- zinc tin antimonide (ZnSnSb2) (I-42d), biaxially strained by +1.5% in the (110) plane: hybrid DFT (HSE06) calculated band-gap energy 0.28 eV; vs experimental value: unstrained ZnSnSb2 (chalcopyrite, I-42d): band gap = 0.4 eV (298 K)
- ordered MgS0.5Te0.5 (I-42d): DFT-PBEsol calculated band-gap energy 2.39 eV